Calculated properties

When the Si<sub>La</sub>–F<sub>O</sub> pair in hexagonal lanthana (charge +1, spin 1/2, on the O site with 6 La at a mean 2.73 Å, about C1 symmetry, nucleus: La with 7 O at 2.32 to 2.88 Å, 3.76 Å from the atom with the most spin) is calculated with hybrid DFT (HSE06) (remark: hardly checked against measurements for such a metal; this charge is never the stable one; the cell is far too small for this state; the orbital term is left out, and may be large; the isotropic part lacks core polarization), the isotropic HFCC for lanthanum-139 is 63.0 MHz and the b(¹³⁹La) (A∥ = a<sub>iso</sub> + 2b) is 4.65 MHz.